Computed values

formula & space group & system & functional & remark & computed band gap [eV] & experiment \\
\hline
MgHgS2 & P3m1 & +2.25% uniaxial strain along [1-100], other dimensions held & DD-RSH-CAM & - & 1.9 & - \\
Sn$_2$Si$_2$CGe$_3$ & No. 38 & -3% [001] uniaxial strain & hybrid DFT (HSE06) & - & 0.0 & - \\
rock-salt BaSe & No. 225 & - & B3LYP & - & 3.2 & band gap = 3.7 eV \\
CoMn3Ni4 & P4/mmm & +0.8% uniaxial strain along [110] & DFT (LDA) & not the ground state & 0.0 & - \\
InBNP & No. 156 & pressure: 5 GPa & PBEsol0 & - & 1.5 & - \\
2H-YCuO$_2$ & - & +1.6% [0001] uniaxial strain & hybrid DFT (HSE06) & - & 4.0 & unstrained YCuO2 (phase not stated): optical gap = 3.5 eV \\
Pb2O3 & P21/c & +3% uniaxial strain along [100] & r2SCAN+rVV10 & - & 1.4 & - \\
RbBC & P63/mmc & - & LAK & - & 0.3 & - \\